Compound  Case  Theory  Remark  Mean static electronic polarizability [Å³]
gaseous MoO2EtCl  name: chloro(ethyl)dioxomolybdenum  ωB97M-V without VV10//ωB97X-D3(BJ)  not checked against measurements  12.5